First-principles data

(101) face of α-cristobalite (SiO2) bearing 4.9 silicon–hydrogen bonds per square nanometer, reaction Ru(tmm)(CO)3 → Ru(tmm)(CO)2* + CO (Ru(tmm)(CO)3 = tricarbonyl(trimethylenemethane)ruthenium), at a gas pressure of 10 Pa, in a 1.63 nm² simulation cell by transition-state theory on rev-vdW-DF2//r2SCAN+rVV10 (remark: this method missed its lab check on sticking probabilities; a higher saddle may lie on the way) → Arrhenius E_a of the reaction from the adsorbed state at 250 °C 1.88 eV, log10 of the rate constant from the adsorbed state in s⁻¹ at 250 °C -4.3, base-10 logarithm of the reactive sticking coefficient, 250 °C -18.9
amorphous Si3N4 film surface with NH2 and NH site densities of 4.3 and 4.3 nm⁻², respectively, reaction N-H* + MoO2Cl2 → N-MoO2Cl* + HCl at a full inhibitor layer of dichlorodimethylsilane (bound by SiMe2Cl2 + H* → SiC2H6Cl* + HCl; 2.6 per nm²), at a gas pressure of 10 Pa, in a 1.16 nm² simulation cell by transition-state theory on optB88-vdW//r2SCAN+rVV10 (remark: not checked against measurements; its edge-sharing tetrahedra may be unusually reactive; one patch of a glass that a learned potential made; the slab has a lower form; with estimated vibrations) → Arrhenius E_a of the reaction from the adsorbed state at 400 °C 1.26 eV, log10 of the rate constant from the adsorbed state in s⁻¹ at 400 °C 3.8, log10(k_−1/s⁻¹) for the reverse step at 400 °C 9.6, base-10 logarithm of the reactive sticking coefficient, 400 °C -9.4
non-crystalline TiO2 with 4.1 surface OH groups per square nanometer, reaction Ru(tmm)(CO)3 → Ru(tmm)(CO)2* + CO (Ru(tmm)(CO)3 = tricarbonyl(trimethylenemethane)ruthenium) at a full inhibitor layer of bis(dimethylamino)dimethylsilane (bound by SiMe2(NMe2)2 + H* → SiC4H12N* + C2H7N; 2.0 per nm²), at a gas pressure of 10 Pa, in a 1.46 nm² simulation cell by transition-state theory on optB88-vdW//r2SCAN+rVV10 (remark: not checked against measurements; one patch of a glass that a learned potential made; with estimated vibrations) → Arrhenius E_a of the reaction from the adsorbed state at 250 °C 1.83 eV, log10 of the rate constant from the adsorbed state in s⁻¹ at 250 °C -4.9, log10(k_−1/s⁻¹) for the reverse step at 250 °C 10.5, Arrhenius activation energy of the gaseous product's desorption step, 250 °C 0.29 eV, log10 of the desorption rate constant of the gaseous product in s⁻¹ at 250 °C 11.5, base-10 logarithm of the reactive sticking coefficient, 250 °C -16.0
Cu2O(100) with bridging OH at an areal density of 5.6/nm², standing in for copper's native oxide, reaction [C4H9O3P]H* + Hf(NMe2)4 → [C4H9O3P]Hf(NMe2)3* + HNMe2 (Hf(NMe2)4 = tetrakis(dimethylamido)hafnium) at a full inhibitor layer of butylphosphonic acid (bound by BuPO3H2 + OH* → PC4H10O3* + H2O; 5.6 per nm²), at a gas pressure of 10 Pa, in a 1.43 nm² simulation cell by transition-state theory on rev-vdW-DF2//r2SCAN+rVV10 (remark: not checked against measurements; from a constrained structure, not a true saddle; with estimated vibrations) → Arrhenius E_a of the reaction from the adsorbed state at 250 °C 5.69 eV, log10 of the rate constant from the adsorbed state in s⁻¹ at 250 °C -44.9, base-10 logarithm of the reactive sticking coefficient, 250 °C -60.4
bare Mo(110) slab, reaction Mo(CO)6 → Mo(CO)5* + CO* at a full inhibitor layer of butylamine (bound by BuNH2 → C4H10N* + ½ H2; 5.9 per nm²), at a gas pressure of 10 Pa, in a 1.54 nm² simulation cell by transition-state theory on rev-vdW-DF2//r2SCAN+rVV10 (remark: not checked against measurements; from a constrained structure, not a true saddle; the inhibitors move aside, over an unknown barrier; the top may be a constrained point on the way into the layer; with estimated vibrations) → Arrhenius E_a of the reaction from the adsorbed state at 250 °C 3.56 eV, log10 of the rate constant from the adsorbed state in s⁻¹ at 250 °C -24.9, base-10 logarithm of the reactive sticking coefficient, 250 °C -39.5
non-crystalline HfO2 with 6.7 surface OH groups per square nanometer, reaction Hf(NMe2)4 → HfC8H24N4(H)* (in which the surface's O-H bond parts, with what it took from the surface in brackets; Hf(NMe2)4 = tetrakis(dimethylamido)hafnium) at a full inhibitor layer of hexamethyldisilazane (bound by SiMe3(NHSiMe3) + H* → SiC3H9* + SiC3H11N; 2.5 per nm²), at a gas pressure of 10 Pa, in a 1.19 nm² simulation cell by transition-state theory on optB88-vdW//r2SCAN+rVV10 (remark: not checked against measurements; one patch of a glass that a learned potential made; with estimated vibrations) → Arrhenius E_a of the reaction from the adsorbed state at 250 °C 0.27 eV, log10 of the rate constant from the adsorbed state in s⁻¹ at 250 °C 8.2, log10 of the forward turnover frequency in s⁻¹ at 250 °C, neglecting the reverse reaction 0.3
bare Pt(111) slab, reaction MoCl5 → MoCl4* + Cl*, at a gas pressure of 10 Pa, in a 1.07 nm² simulation cell by transition-state theory on r2SCAN+rVV10 (remark: this method missed its lab check on sticking probabilities; includes a change of the surface's moments; its electronic state is in doubt) → Arrhenius E_a of the reaction from the adsorbed state at 250 °C 0.18 eV, log10(ν / s⁻¹) of the reaction out of the adsorbed state at 250 °C 12.9, log10 of the rate constant from the adsorbed state in s⁻¹ at 250 °C 11.2, log10 of the forward turnover frequency in s⁻¹ at 250 °C, neglecting the reverse reaction 4.1
hydroxylated monoclinic ZrO2(-111) with 4.5 bridging OH nm⁻², reaction [C4H8O]H* + Hf(NMe2)4 → [C4H8O]Hf(NMe2)3* + HNMe2 (Hf(NMe2)4 = tetrakis(dimethylamido)hafnium) at a full inhibitor layer of butanal (bound by butanal + H* → C4H9O*; 3.0 per nm²), at a gas pressure of 10 Pa, in a 1.33 nm² simulation cell by transition-state theory on rev-vdW-DF2//r2SCAN+rVV10 (remark: not checked against measurements; from a constrained structure, not a true saddle; the top may be a constrained point on the way into the layer; with estimated vibrations) → Arrhenius E_a of the reaction from the adsorbed state at 250 °C 0.90 eV, log10 of the rate constant from the adsorbed state in s⁻¹ at 250 °C -0.9, log10(k_−1/s⁻¹) for the reverse step at 250 °C 3.2, base-10 logarithm of the reactive sticking coefficient, 250 °C -14.7
bare Co(0001) slab, reaction MoCl5 → MoCl4* + Cl* at a full inhibitor layer of (dimethylamino)trimethylsilane (bound by SiMe3(NMe2) → SiC5H14N* + ½ H2; 2.0 per nm²), at a gas pressure of 10 Pa, in a 1.47 nm² simulation cell by transition-state theory on optB88-vdW//r2SCAN+rVV10 (remark: not checked against measurements; an unconfirmed saddle; the inhibitors move aside, over an unknown barrier; with estimated vibrations) → Arrhenius E_a of the reaction from the adsorbed state at 400 °C 0.31 eV, log10 of the rate constant from the adsorbed state in s⁻¹ at 400 °C 10.9, log10(k_−1/s⁻¹) for the reverse step at 400 °C 12.6, log10 of the forward turnover frequency in s⁻¹ at 400 °C, neglecting the reverse reaction 4.1
non-crystalline Al2O3 with 7.2 surface OH groups per square nanometer, reaction [C4H12NSi]* + Mo(MeCp)(CO)2(NO) → [C4H12NSi]Mo(MeCp)(CO)(NO)* + CO (Mo(MeCp)(CO)2(NO) = dicarbonyl(methylcyclopentadienyl)(nitrosyl)molybdenum) at a full inhibitor layer of bis(dimethylamino)dimethylsilane (bound by SiMe2(NMe2)2 + H* → SiC4H12N* + C2H7N; 1.8 per nm²), at a gas pressure of 10 Pa, in a 1.11 nm² simulation cell by transition-state theory on rev-vdW-DF2//r2SCAN+rVV10 (remark: not checked against measurements; an unconfirmed saddle; one patch of a glass that a learned potential made; the slab has a lower form; with estimated vibrations) → Arrhenius E_a of the reaction from the adsorbed state at 250 °C 1.94 eV, log10 of the rate constant from the adsorbed state in s⁻¹ at 250 °C -7.4, log10(k_−1/s⁻¹) for the reverse step at 250 °C 6.1, base-10 logarithm of the reactive sticking coefficient, 250 °C -21.2
bare Ru(0001) slab, reaction Ta(NMe2)5 → C10H29N5Ta* + H* (by C-H scission; Ta(NMe2)5 = pentakis(dimethylamido)tantalum) at a full inhibitor layer of butanethiol (bound by BuSH → C4H9S* + ½ H2; 5.7 per nm²), at a gas pressure of 10 Pa, in a 1.57 nm² simulation cell by transition-state theory on optB88-vdW//r2SCAN+rVV10 (remark: not checked against measurements; a surface atom is drawn up, over an unknown barrier; from a constrained structure, not a true saddle; with estimated vibrations) → Arrhenius E_a of the reaction from the adsorbed state at 250 °C 6.11 eV, log10 of the rate constant from the adsorbed state in s⁻¹ at 250 °C -49.3, base-10 logarithm of the reactive sticking coefficient, 250 °C -61.5
dimerized Si(100)-(2×1) surface saturated with one H atom per dimer atom, reaction Si-H* + Si(nPr)(OMe)3 → Si-OMe* + SiH(nPr)(OMe)2 (Si(nPr)(OMe)3 = trimethoxy(propyl)silane), at a gas pressure of 10 Pa, in a 1.18 nm² simulation cell by transition-state theory on r2SCAN+rVV10 (remark: this method missed its lab check on sticking probabilities) → Arrhenius E_a of the reaction from the adsorbed state at 250 °C 1.24 eV, log10(ν / s⁻¹) of the reaction out of the adsorbed state at 250 °C 9.6, log10 of the rate constant from the adsorbed state in s⁻¹ at 250 °C -2.4, log10(k_−1/s⁻¹) for the reverse step at 250 °C 1.8, base-10 logarithm of the reactive sticking coefficient, 250 °C -16.6